r2SCAN-D4//ωB97X-D3(BJ) predicts that the PO(OH) + OH dissociation channel of the isolated PO(OH)₂ molecule (remark: not checked against measurements) has a bond dissociation energy at 0 K of 2.59 eV.

ωB97M-V//ωB97X-D3(BJ) predicts that the reaction RhI(g) → Rh(g) + I(g) (remark: not checked against measurements; includes a large, rough spin-orbit shift; a ground state's spin is unsure; an atom's spin-orbit lowering may be too small) has a bond dissociation energy at 0 K of 2.74 eV.

ωB97M-V//ωB97X-D3(BJ) gives the splitting of a free SiF₂(SH) molecule into neutral SiF(SH) and F fragments (remark: not checked against measurements) a bond dissociation energy at 0 K of 4.46 eV.

r2SCAN-D4//ωB97X-D3(BJ) gives the gas-phase dissociation InMe2(CH2SiMe3) → InMe(CH2SiMe3) + CH3 (remark: not checked against measurements) a bond dissociation energy at 0 K of 2.41 eV.

B2GP-PLYP-D3(BJ)//ωB97X-D3(BJ) predicts that the gas-phase dissociation HfF4(NHMe2) → HfF3(NHMe2) + F (remark: not checked against measurements) has a bond dissociation energy at 0 K of 7.05 eV.

ωB97M-V//ωB97X-D3(BJ) gives the gas-phase dissociation SbH2(OMe) → SbH2 + OCH3 (remark: not checked against measurements) a bond dissociation energy at 0 K of 2.65 eV.

PBE0-D3(BJ)//ωB97X-D3(BJ) gives the gas-phase dissociation P(tBu)Cl2 → P(tBu)Cl + Cl (remark: not checked against measurements) a bond dissociation energy at 0 K of 3.46 eV.

CCSD(T)//ωB97X-D3(BJ) predicts that the gas-phase dissociation PMe2(SMe) → PMe(SMe) + CH3 (remark: not checked against measurements) has a bond dissociation energy at 0 K of 2.88 eV.

r2SCAN-D4//ωB97X-D3(BJ) gives the gas-phase dissociation HCOOMe → O2CH + CH3 (parent molecule: methyl formate) (remark: not checked against measurements) a bond dissociation energy at 0 K of 3.35 eV.

r2SCAN-D4//ωB97X-D3(BJ) predicts that the gas-phase dissociation NiO(OH) → NiO + OH (remark: not checked against measurements) has a bond dissociation energy at 0 K of 3.54 eV.

r2SCAN-D4//ωB97X-D3(BJ) gives the gas-phase dissociation ZnEt2(py) → ZnEt(py) + C2H5 (py: pyridine) (remark: not checked against measurements) a bond dissociation energy at 0 K of 2.39 eV.

PBE0-D3(BJ)//ωB97X-D3(BJ) gives the gas-phase dissociation ZrCl(OEt) → Zr(OEt) + Cl (remark: not checked against measurements; a ground state's spin is unsure) a bond dissociation energy at 0 K of 5.32 eV.

B2GP-PLYP-D3(BJ)//ωB97X-D3(BJ) predicts that the splitting of a free HfHF molecule into neutral HfH and F fragments (remark: not checked against measurements) has a bond dissociation energy at 0 K of 6.77 eV.

r2SCAN-D4//ωB97X-D3(BJ) predicts that the gas-phase dissociation TiCp(NMe2) → TiCp + NMe2 (remark: not checked against measurements; a ground state's spin is unsure) has a bond dissociation energy at 0 K of 3.60 eV.

PBE0-D3(BJ)//ωB97X-D3(BJ) predicts that the gas-phase dissociation CClBrI → CClI + Br (remark: not checked against measurements) has a bond dissociation energy at 0 K of 2.58 eV.

CCSD(T)//ωB97X-D3(BJ) gives the reaction RhS(g) → Rh(g) + S(g) (remark: not checked against measurements; some of this molecule's thresholds have a large triples correction; a ground state's spin is unsure; an atom's spin-orbit lowering may be too small) a bond dissociation energy at 0 K of 3.55 eV.

B2GP-PLYP-D3(BJ)//ωB97X-D3(BJ) predicts that the gas-phase dissociation ZrCl4(SMe2) → ZrCl3(SMe2) + Cl (remark: not checked against measurements) has a bond dissociation energy at 0 K of 4.80 eV.

r2SCAN-D4//ωB97X-D3(BJ) gives the gas-phase dissociation SbH2(tBu) → SbH(tBu) + H (remark: not checked against measurements) a bond dissociation energy at 0 K of 2.74 eV.

B2GP-PLYP-D3(BJ)//ωB97X-D3(BJ) gives the splitting of a free BF₃(OH₂) molecule into neutral BF₂(OH₂) and F fragments (remark: not checked against measurements) a bond dissociation energy at 0 K of 7.33 eV.

B2GP-PLYP-D3(BJ)//ωB97X-D3(BJ) predicts that the gas-phase dissociation VO(OMe)2 → VO(OMe) + OCH3 (remark: not checked against measurements) has a bond dissociation energy at 0 K of 4.53 eV.

CCSD(T)//ωB97X-D3(BJ) predicts that the Al(NH₂) + NH₂ dissociation channel of the isolated Al(NH₂)₂ molecule (remark: not checked against measurements) has a bond dissociation energy at 0 K of 2.62 eV.

B2GP-PLYP-D3(BJ)//ωB97X-D3(BJ) predicts that the gas-phase dissociation AlMe2(acac) → AlMe(acac) + CH3 (acac: acetylacetonato) (remark: not checked against measurements) has a bond dissociation energy at 0 K of 3.70 eV.

r2SCAN-D4//ωB97X-D3(BJ) gives the gas-phase dissociation Si(nBu)F3 → Si(nBu)F2 + F (remark: not checked against measurements) a bond dissociation energy at 0 K of 6.89 eV.

ωB97M-V//ωB97X-D3(BJ) predicts that the gas-phase dissociation Cu(dmap) → Cu + dmap (dmap: 1-dimethylamino-2-propoxo) (remark: not checked against measurements) has a bond dissociation energy at 0 K of 3.12 eV.